Simulation summary

LaY3Mg (C2/m) by r2SCAN => elastic stiffness C11 56.0 GPa, elastic stiffness C12 25.1 GPa, elastic stiffness C13 24.1 GPa, elastic stiffness C22 62.6 GPa, elastic stiffness C23 29.5 GPa, elastic stiffness C33 56.8 GPa
Sr3Pt2Cu4 (C2/m) by r2SCAN => elastic stiffness C11 95.1 GPa, elastic stiffness C12 51.6 GPa, elastic stiffness C13 40.1 GPa, elastic stiffness C22 120 GPa, elastic stiffness C23 53.8 GPa, elastic stiffness C33 103 GPa
FeNbSe2 (P21/c) by r²SCAN+rVV10 => elastic stiffness C11 50.4 GPa, elastic stiffness C12 16.1 GPa, elastic stiffness C13 39.0 GPa, elastic stiffness C22 122 GPa, elastic stiffness C23 20.6 GPa, elastic stiffness C33 120 GPa
V5Se4S4 (C2/m) by r2SCAN => elastic stiffness C46 6.6 GPa
C7H7MnN7O (Cc) by r²SCAN+rVV10 => elastic stiffness C44 5.0 GPa, elastic stiffness C55 8.9 GPa, elastic stiffness C66 12.9 GPa, elastic stiffness C15 1.8 GPa, elastic stiffness C25 -1.9 GPa, elastic stiffness C35 4.3 GPa
LaPdScTe3 (P21/m) by r²SCAN+rVV10 => elastic stiffness C46 -2.1 GPa
C6H4AgNO2 (P21/c) by r²SCAN+rVV10 => elastic stiffness C46 2.3 GPa
Ba2Sr3Si4 (P21/c) by r2SCAN => elastic stiffness C46 -0.2 GPa
KSrB5O9 (P21/c) by r2SCAN => elastic stiffness C46 1.5 GPa
NbVAs (Pnma) by r2SCAN => elastic stiffness C11 301 GPa, elastic stiffness C12 184 GPa, elastic stiffness C13 131 GPa, elastic stiffness C22 270 GPa, elastic stiffness C23 137 GPa, elastic stiffness C33 340 GPa
SnC2O4 (C2/c) by r²SCAN+rVV10 => elastic stiffness C44 21.0 GPa, elastic stiffness C55 19.2 GPa, elastic stiffness C66 5.0 GPa, elastic stiffness C15 5.5 GPa, elastic stiffness C25 7.6 GPa, elastic stiffness C35 3.0 GPa
TaTeSe (P21/m) by r²SCAN+rVV10 => elastic stiffness C46 -6.0 GPa
CaBi2InO6 (R3) by r2SCAN => elastic stiffness C11 188 GPa, elastic stiffness C12 120 GPa, elastic stiffness C13 81.9 GPa, elastic stiffness C33 131 GPa, elastic stiffness C44 47.5 GPa, elastic stiffness C14 -3.7 GPa
La6AgSn (I4/mmm) by r2SCAN => elastic stiffness C11 64.2 GPa, elastic stiffness C12 23.8 GPa, elastic stiffness C13 30.6 GPa, elastic stiffness C33 51.9 GPa, elastic stiffness C44 20.0 GPa, elastic stiffness C66 13.2 GPa
DyNiGa4 (Cmcm) by r2SCAN => elastic stiffness C44 44.8 GPa, elastic stiffness C55 71.5 GPa, elastic stiffness C66 51.7 GPa
Mg2InGe (P21/m) by r2SCAN => elastic stiffness C11 81.9 GPa, elastic stiffness C12 35.3 GPa, elastic stiffness C13 44.6 GPa, elastic stiffness C22 106 GPa, elastic stiffness C23 30.7 GPa, elastic stiffness C33 60.2 GPa
ZrRu2RhB (P4/mmm) by r2SCAN => elastic stiffness C11 508 GPa, elastic stiffness C12 115 GPa, elastic stiffness C13 122 GPa, elastic stiffness C33 507 GPa, elastic stiffness C44 123 GPa, elastic stiffness C66 125 GPa
Sr4NiRh2C5 (C2/m) by r2SCAN => elastic stiffness C44 30.7 GPa, elastic stiffness C55 62.4 GPa, elastic stiffness C66 15.5 GPa, elastic stiffness C15 -12.1 GPa, elastic stiffness C25 0.7 GPa, elastic stiffness C35 -18.3 GPa
L10 TaIr by r2SCAN => elastic stiffness C11 474 GPa, elastic stiffness C12 179 GPa, elastic stiffness C13 214 GPa, elastic stiffness C33 508 GPa, elastic stiffness C44 143 GPa, elastic stiffness C66 55.0 GPa
Co2Mn3Ti(PO4)6 (P1) by r²SCAN+U => elastic stiffness C44 56.4 GPa, elastic stiffness C55 60.4 GPa, elastic stiffness C66 34.5 GPa, elastic stiffness C14 -0.1 GPa, elastic stiffness C15 6.1 GPa, elastic stiffness C16 1.1 GPa
Pd4PtInGe (P4/mmm) by r2SCAN => elastic stiffness C11 225 GPa, elastic stiffness C12 146 GPa, elastic stiffness C13 138 GPa, elastic stiffness C33 230 GPa, elastic stiffness C44 67.8 GPa, elastic stiffness C66 77.2 GPa
Ti6MnCo5 (Immm) by r2SCAN => elastic stiffness C11 279 GPa, elastic stiffness C12 97.2 GPa, elastic stiffness C13 108 GPa, elastic stiffness C22 284 GPa, elastic stiffness C23 97.7 GPa, elastic stiffness C33 278 GPa
La2Au3Ge (Pmm2) by r2SCAN => elastic stiffness C44 36.1 GPa, elastic stiffness C55 17.3 GPa, elastic stiffness C66 25.8 GPa
RuP3O9 (C2/c) by r2SCAN => elastic stiffness C11 118 GPa, elastic stiffness C12 56.6 GPa, elastic stiffness C13 37.5 GPa, elastic stiffness C22 161 GPa, elastic stiffness C23 57.6 GPa, elastic stiffness C33 99.7 GPa
BaYCuSe3 (Cmcm) by r²SCAN+rVV10 => elastic stiffness C11 111 GPa, elastic stiffness C12 37.2 GPa, elastic stiffness C13 22.1 GPa, elastic stiffness C22 76.6 GPa, elastic stiffness C23 32.5 GPa, elastic stiffness C33 111 GPa
Sc6IrAl3 (P21/m) by r2SCAN => elastic stiffness C44 47.1 GPa, elastic stiffness C55 30.6 GPa, elastic stiffness C66 54.9 GPa, elastic stiffness C15 -14.2 GPa, elastic stiffness C25 7.7 GPa, elastic stiffness C35 7.6 GPa
BaRhTaO6 (P312) by r2SCAN => elastic stiffness C11 185 GPa, elastic stiffness C12 100 GPa, elastic stiffness C13 60.1 GPa, elastic stiffness C33 103 GPa, elastic stiffness C44 31.9 GPa, elastic stiffness C15 16.8 GPa
MgAl2Se4 (P-42m) by r²SCAN+rVV10 => elastic stiffness C11 68.0 GPa, elastic stiffness C12 49.3 GPa, elastic stiffness C13 30.6 GPa, elastic stiffness C33 60.1 GPa, elastic stiffness C44 26.1 GPa, elastic stiffness C66 45.1 GPa
CrNbMoO6 (C2/c) by r²SCAN+U => elastic stiffness C46 -17.6 GPa
MnFe4Zn (P-3m1) by r2SCAN => elastic stiffness C11 218 GPa, elastic stiffness C12 89.1 GPa, elastic stiffness C13 57.6 GPa, elastic stiffness C33 336 GPa, elastic stiffness C44 51.6 GPa, elastic stiffness C14 -40.5 GPa
GdCu3(OH)6Cl3 (P-3m1) by r2SCAN => elastic stiffness C11 124 GPa, elastic stiffness C12 50.5 GPa, elastic stiffness C13 32.6 GPa, elastic stiffness C33 108 GPa, elastic stiffness C44 17.5 GPa, elastic stiffness C14 2.9 GPa
Sc2Pd4Zn3 (C2/m) by r2SCAN => elastic stiffness C46 9.7 GPa